Computed values

Q: What does HSE06 give for TlClO₃ in R3m, No. 160?
A: The high-frequency dielectric constant ε∞ is 3.10, the refr. index is 1.76, the double refraction is 0.130, the sub-bandgap reflectance is 0.076 and the αe is 8.40 Å³ per formula unit.

Task: estimate the HSE06 result for CuScOTe in P4/nmm, No. 129.
Answer: high-frequency dielectric constant ε∞ 9.15, refr. index 3.02, double refraction 0.179, sub-bandgap reflectance 0.253 and αe 11.7 Å³ per formula unit

Task: estimate the r²SCAN and r²SCAN+rVV10 result for Ba3As2P in P-62m.
Answer: high-frequency dielectric constant ε∞ 7.31, ionic part of the relative permittivity 5.73, refr. index 2.70, double refraction 0.440, sub-bandgap reflectance 0.212 and αe 33.7 Å³ per formula unit

Q: What does HSE06 give for Sr6CaSn(BO3)6 in R-3?
A: The high-frequency dielectric constant ε∞ is 2.91, the refr. index is 1.70, the double refraction is 0.009, the sub-bandgap reflectance is 0.068 and the αe is 37.3 Å³ per formula unit.

Task: estimate the HSE06 result for inverse spinel NiFe2O4 in Imma.
Answer: high-frequency dielectric constant ε∞ 5.34, refr. index 2.31, double refraction 0.064, sub-bandgap reflectance 0.157 and αe 10.3 Å³ per formula unit
Experiment gives NiFe2O4 (spinel, Fd-3m) an electronic permittivity of 7 (at 5000 nm, real part at about 5 um, above lattice modes, infrared optical constants). Experiment gives NiFe2O4 (trevorite, Fd-3m) a refractive index of 2.3 (at 589 nm).

Task: estimate the HSE06 result for InSbS in C2/m, No. 12.
Answer: high-frequency dielectric constant ε∞ 7.99, refr. index 2.83, double refraction 0.515, sub-bandgap reflectance 0.228 and αe 14.8 Å³ per formula unit

Task: estimate the HSE06 result for CuSe₂O₅ in C2/c, No. 15.
Answer: high-frequency dielectric constant ε∞ 3.63, refr. index 1.91, double refraction 0.135, sub-bandgap reflectance 0.097 and αe 12.1 Å³ per formula unit

Task: estimate the HSE06 result for CoRhF₆ in P-1, No. 2.
Answer: high-frequency dielectric constant ε∞ 3.76, refr. index 1.94, double refraction 0.421, sub-bandgap reflectance 0.102 and αe 11.1 Å³ per formula unit